Simulation summary

tetragonal NaLiSr4Co16Al12Si4 (P4mm) by r2SCAN meta-GGA -> magnetic moment per atom 0.00 μB/atom
orthorhombic WTeSe (Pnma) by r²SCAN+rVV10 -> computed band-gap energy 1.07 eV
monoclinic RbTl3Cr2V2Cl12 (Pm) by HSE06 hybrid DFT -> computed band-gap energy 3.12 eV
monoclinic CsGaTe2 (C2/c) by r²SCAN+rVV10 -> volumetric mass density 4.79 g/cm^3, energy relative to competing phases 30 meV atom⁻¹, atomization energy per atom 3.07 eV per atom
monoclinic Ti2GeSeS4 (P21/m) by HSE06 hybrid DFT -> magnetic moment per atom 0.00 μB/atom
Zn2PtO4 (P1) by r2SCAN meta-GGA -> volumetric mass density 8.26 g/cm^3, energy relative to competing phases 16 meV atom⁻¹, atomization energy per atom 4.04 eV per atom
monoclinic LaMnHfTiO6 (P2/c) by r2SCAN meta-GGA -> cell volume per atom 12.2 Å^3/atom
tetragonal Ti5Ta2Re3Ni2Cu6 (P4/mmm) by r2SCAN meta-GGA -> volumetric mass density 11.01 g/cm^3, energy relative to competing phases 3 meV atom⁻¹, atomization energy per atom 5.55 eV per atom, total density of states (TDOS) at E_F 0.35 per eV per atom
hexagonal MnHf2N4 (P63/mmc) by r2SCAN meta-GGA (remark: the magnetic order is undecided) -> magnetic moment per atom 0.43 μB/atom
orthorhombic MnFeAl3Si (Amm2) by r2SCAN meta-GGA -> cell volume per atom 12.2 Å^3/atom
hexagonal K2MgAu9 (P-6m2) by r2SCAN meta-GGA -> B_0 84 GPa
trigonal Sc6Al4B9 (P3m1) by r2SCAN meta-GGA -> cell volume per atom 12.3 Å^3/atom
Sc15Mg6B18F2 (P31m) by r2SCAN meta-GGA -> surface energy weighted by Wulff facet area fractions 0.75 J m-2, Wulff area ratio A_{hkl}/A_total for the dominant form 71 %, equilibrium crystal shape (ECS) flatness 5.02, elongation of the Wulff shape 1, sphericity of the equilibrium crystal shape 0.62, formation energy of a 5 nm nanoparticle -0.711 eV per atom
cubic Sr7HgO8 (Fm-3m) by r2SCAN meta-GGA -> magnetic moment per atom 0.00 μB/atom
monoclinic RbKHfO2(O2) (P21/c) by r2SCAN meta-GGA -> cell volume per atom 17.1 Å^3/atom
Zn3CrO6 (P-421m) by r²SCAN+rVV10 -> cell volume per atom 12.8 Å^3/atom